orthorhombic Ti3Mn3InBi (Amm2) by DFT-PBEsol (remark: doubtful) → net magnetization 0.53 Bohr magnetons per atom
monoclinic Co3Pd (C2/m), spins ferromagnetic by RPBE → net magnetization 1.38 Bohr magnetons per atom
tetragonal Nd2BiO2 (I4/mmm), +2% biaxial strain in the (001) plane by DFT-PBEsol → net magnetization 1.22 Bohr magnetons per atom
tetragonal Nb4FeGeSi2 (I4/mcm) by DFT-PBE → net magnetization 0.28 Bohr magnetons per atom
BaSrMn2O6 (P-6m2) by DFT (LDA) (remark: not the ground state) → net magnetization 0.59 Bohr magnetons per atom
1T-CrSe2, -3% biaxial strain in the (0001) plane by vdW-DF-cx → net magnetization 0.72 Bohr magnetons per atom
orthorhombic Fe2PtPd (Pmmm) by DFT-PBEsol → net magnetization 1.61 Bohr magnetons per atom
NaMnAs (P4/nmm), -1.2% biaxial strain in the (110) plane by DFT-PBE → net magnetization 0.00 Bohr magnetons per atom
cubic CaLaFe2O6 (Fm-3m) by DFT-PBE → net magnetization 0.64 Bohr magnetons per atom
LaFeO3 (Pm-3m), at 3 GPa by SCAN → net magnetization 0.73 Bohr magnetons per atom [experimental value: LaFeO3 (orthorhombic perovskite, Pnma) at ambient pressure: saturation moment per atom 0.0088 μB (single crystal, in a saturating field, weak ferromagnetic moment of canted antiferromagnet)]
monoclinic Fe3Co2Ni2 (Cm), +4.5% biaxial strain in the (010) plane, other dimensions held by DFT-PBEsol → net magnetization 1.85 Bohr magnetons per atom
CdNiO2 (Fd-3m) by DFT-PBE → net magnetization 0.50 Bohr magnetons per atom